First-principles data

Compound; Space group; System; Theory; Remark; Result
elementary step Ir(CH2CHCH2)(CO)3* → Ir(CO)3* + CH2CHCH2* over Ir(111) in the presence of 5.6 preadsorbed CO species per nm²; -; cell cross-section 1.61 nm^2; optB88-vdW//rev-vdW-DF2; "the same calculation in rev-vdW-DF2 missed its lab check on clean surfaces' barriers; a bond is so stretched that an adsorbate may be little more than its pieces; a ligand is bound by another atom than usual; an adsorbed state may be short-lived; the barrier may be far too high, as the path may not begin at the reactant's lowest pose"; reaction barrier measured from the adsorbed reactant 1.14 eV
C dangling bond (backed by three Si) with added OH near the interface of Al2O3 on 4H-SiC(0001); -; interface 2 (Al2O3 on the carbon face, (000-1), of 4H-SiC), 1.1 Å into the 4H-SiC; DFT-HSE06; "one site in one model; the passivant also bonds to other atoms; the passivant doesn't stay bonded at the defect; the defect moves or rebonds away from this site; its depth differs with its charge; this method missed its lab check"; Fermi contact term of the C-13 hyperfine interaction on the highest-spin-density atom, charge state +1 10.1 MHz
the reaction CH3C(CH)CH3* → CH3C(C)CH3* + H* on Si-terminated Mo5Si3(110); -; -; harmonic transition-state theory on RPBE//rev-vdW-DF2; -; "base-10 logarithm of the forward reaction rate constant in s⁻¹ at 200 °C 5.3; base-10 logarithm of the forward reaction rate constant in s⁻¹ at 300 °C 6.8; base-10 logarithm of the forward reaction rate constant in s⁻¹ at 400 °C 7.9; log10(k_rev/s⁻¹) at 300 °C, per site at unit coverages 3.9"
the reactant complex of the gas-phase ligand exchange SiH3OCH3 + AlH3 → SiH4 + AlH2(CH3O); -; singlet; ωB97X-D3(BJ); -; "ΔS with respect to the free reactants at 298 K and 1 bar -138.2 J/(mol K); q_Hirshfeld (first reactant fragment) 0.25 e"
amorphous HfO2 on an amorphous InGaZnO4 substrate; -; "Hf atom (bonded to 6 O at 2.01 to 2.23 Å; 2.3 Å from the defect's centre; 0.4 Å into the amorphous HfO2 from the interface) at an O vacancy (charge 0; 0.9 Å into the amorphous InGaZnO4 from the interface) in a stack"; r2SCAN ΔSCF on HSE06 geometries; "atoms' shifts narrowly missed their lab check; one small model of the interface; the frozen core made Hf's shifts 21% too large in test molecules"; core-level shift (CLS) of Hf 4f from its mean binding energy inside the pristine (defect-free) amorphous HfO2 -0.17 eV
an O vacancy near the interface of orthorhombic Hf0.5Zr0.5O2(100) on amorphous Al2O3; -; 3.3 Å into the orthorhombic Hf0.5Zr0.5O2 from interface 1, at a site bonded to 1 Hf + 2 Zr; DFT-r2SCAN; "one site in one model; a metastable level in HSE06; the same calculation in HSE06 missed its lab check"; "(0/-1) charge transition level above the VBM of orthorhombic Hf0.5Zr0.5O2 4.40 eV; (-1/-2) charge transition level above the VBM of orthorhombic Hf0.5Zr0.5O2 4.39 eV"
(CH3)2NNH2* dissociation into N(CH3)2* and NH2* on Cl-precovered Rh(111) (6.0 Cl/nm²); -; cell cross-section 1.01 nm^2; harmonic transition-state theory on rev-vdW-DF2; "this method missed its lab check on clean surfaces' barriers; the layer rearranges into a higher form than its reference, and a lower one may exist; any barrier to entering the layer is left out; may be too fast, as any rise to the separated fragments isn't counted"; log10 γ (reaction probability per gas-phase collision with the surface, no blocking by the layer, 300 °C) 0.0
reaction SiH3CH3* → CH3* + SiH3* on Si-terminated IrSi(011) (axes b < a < c) precovered with 5.1 F per nm²; -; cell cross-section 1.57 nm^2; r2SCAN+rVV10//rev-vdW-DF2; "the same calculation in rev-vdW-DF2 missed its lab check on clean surfaces' barriers; the barrier may be too high, as the path starts above the reactants' lowest state; the surface itself rearranges; the layer rearranges into a higher form than its reference, and a lower one may exist"; "reverse Ea relative to isolated adsorbed products 4.20 eV; transition-state energy referenced to the vapour-phase reactant 2.44 eV"
single Mg adatom at an A step (with a square microfacet) of Au(111); -; -; transition-state theory on RPBE with r2SCAN+rVV10's prefactor; "the same calculation in r2SCAN+rVV10 missed its lab check on barriers; the adatom is metastable, as it's lower once it enters or rearranges the surface; only a scale, as the barrier is under 3 kT"; "per-path rate constant for adatom hopping on the terrace at 100 °C 1.5e+11 s⁻¹; per-path rate constant for adatom hopping on the terrace at 250 °C 3.2e+11 s⁻¹; per-path rate constant for adatom hopping on the terrace at 400 °C 4.8e+11 s⁻¹"
gaseous Sb(OH)(OiPr)2; -; name: hydroxodiisopropoxoantimony; binary-encounter-Bethe (BEB) theory on G0W0 levels//ωB97X-D3(BJ); not checked against measurements; electron impact energy at maximum σ_ion 77 eV
reaction Al(C2H5)3* → Al(C2H5)2* + C2H5* on Al/Ir-terminated IrAl(110) precovered with 9.8 F per nm²; -; cell cross-section 1.02 nm^2; harmonic transition-state theory on RPBE//rev-vdW-DF2; "the layer has a lower arrangement that the search missed; the saddle has no imaginary mode on a rigid slab; the surface itself rearranges; the search may have missed a lower arrangement of the layer; may include a further rebuilding of the surface; any barrier to entering the layer is left out; may be too fast, as any rise to the separated fragments isn't counted"; log10 γ (reaction probability per gas-phase collision with the surface, no blocking by the layer, 300 °C) -8.7
cubic Sc2O3; Ia-3; hydrogen in an interstitial position, μ_tot(q = 0) = 1 μB, μ_tot(q = -1) = 0 μB; DD-r2SCAN; "one charge is never the lowest (negative U); such values missed their lab check"; "classical (Franck-Condon) emission energy for radiative electron capture at charge 0 2.23 eV; vertical optical ionization energy, electron to the conduction band, initial charge state -1 5.52 eV; vertical transition energy for radiative hole capture, initial charge state -1 1.19 eV; vertical excitation energy from the VBM to the defect level, initial charge state 0 4.48 eV"
H interstitial defect near the HfO2–GaAs(110) interface; -; 1.9 Å into the GaAs from interface 2, the lower (110) face of GaAs against HfO2, bonded to 1 As + 1 Ga at charge +1, bonded to 1 Ga at charge -1, Fermi level at the VBM of GaAs, against H2 molecules; DFT-HSE06; "one site in one model; includes a wider rearrangement of the stack; not converged with the cell's size; not checked against measurements"; defect formation energy in charge state -1 1.85 eV
monoclinic HfO2; -; scandium incorporated on the hafnium sublattice paired with an oxygen monovacancy, charge 0, spin 1/2, on the O site with 3 Hf at a mean 2.08 Å, about C1 symmetry, nucleus: Sc with 6 O at 2.05 to 2.23 Å, part of the defect, 4.1 Å from the atom with the most spin; DFT-HSE06; not checked against measurements; "e²qQ/h of ⁴⁵Sc -29.0 MHz; asymmetry parameter η 0.28"
Al(C2H5)3Cl* + NiCl* -> Al(C2H5)2Cl* + Ni(C2H5)Cl* on Al-terminated Ni2Al3 (10-11); -; -; optB88-vdW//rev-vdW-DF2; the same calculation in rev-vdW-DF2 missed its lab check; activation energy Ea (reference: reactants adsorbed separately) 1.15 eV
o-Hf0.5Zr0.5O2(100) on a-SiO2; -; "O atom (bonded to 2 Si at 1.69 to 1.74 Å, 1 Hf at 2.58 Å and 1 Zr at 2.61 Å; 3.3 Å from the defect's centre; 0.3 Å into the amorphous SiO2 from the interface) at an O vacancy with added Cl (charge +3; 0.5 Å into the amorphous SiO2 from the interface) in a stack"; HSE06 ΔSCF; "atoms' shifts narrowly missed their lab check; one small model of the interface; the alloy is an ordered stand-in"; XPS binding-energy shift of O 1s from the same atom's defect-free value 0.62 eV